Calculated properties

Crystal & Space group & Case & Functional & Remark & Result \\
\hline
Ni6SiSb & P4/mmm & - & WC & - & average DOS within approximately ±0.2 eV of the Fermi level 0.546 states/eV per atom \\
Cs2Bi2O5 & P1 & - & HSEsol & - & computed minimum direct band gap 2.569 eV \\
PbTiF6 & Fm-3m & -3% uniaxial strain along [001] & r2SCAN meta-GGA & - & low-frequency dielectric constant 13.2 \\
LiAgS & Pmn2_1 & - & DFT (PBEsol) & doubtful & low-frequency dielectric constant 12.3 \\
GdFe2 & Fd-3m & - & rVV10+U & not the ground state & V/N 16.3 Å3/atom \\
In2GaAl3As6 & C222 & - & DFT (PBEsol) & - & V/N 24.4 Å3/atom \\
Cd3Mg3Se5Te & P3m1 & - & DFT (PBEsol) & - & formation energy -0.82 eV per atom \\
ZrAgGa2 & P4/mmm & - & LAK & - & V/N 18.5 Å3/atom \\
GaAl2As3 & P3m1 & +1% biaxial strain in the (10-10) plane & DFT (PBEsol) & - & computed E_gap 0.92 eV \\
TaZnGaMg & I-4m2 & on the lattice of TaZnGaAl & DFT (PBEsol) & without LO-TO splitting & highest Γ-point phonon frequency 397 1/cm \\
Sn2GeSi & C2 & - & HSE06 hybrid DFT & - & computed E_gap 0.44 eV \\
TiVSi2 & Pmc2_1 & - & vdW-DF3-opt1 & - & average DOS within approximately ±0.2 eV of the Fermi level 0.693 states/eV per atom \\